formula; case; method; remark; initial-state Ga 1s binding-energy shift (relative to its element's mean in the defect-free film) [eV]; initial-state Ga 1s binding-energy shift (relative to the same atom without the defect) [eV]
InGaZnO4 (amorphous); "Ga atom (bonded to 5 O; 3.99 Å from the defect) at interstitial H (charge -1; as H on metal; nearest metals Zn at 1.7 Å, In at 1.9 Å, Zn at 2.4 Å, In at 3.1 Å and Ga at 3.5 Å)"; r²SCAN; "not checked against measurements; a learned potential made the glass; usually not the lowest form at this charge; without the cell's charged background, about 0.2 eV higher per unit of positive charge; with the core hole its sign may differ"; 0.06; -0.05